Crystal, Space group, System, Theory, Remark, Result, experimental value
β-CSi, -, "-3.6% biaxial strain in the (001) plane, other dimensions held", LDA, doubtful, directional harmonic mean hole mass ⟨1/m_h*⟩⁻¹ 0.528 m0, "unstrained CSi (3C, F-43m): hole mass 0.45 m_e"
α′-Ag3In, "Pm-3m, No. 221", -1.5% biaxial strain in the (001) plane, MACE-MPA-0 (machine-learned potential), -, lowest optical-branch frequency at the BZ center (negative for an imaginary mode) 79.49 cm-1, -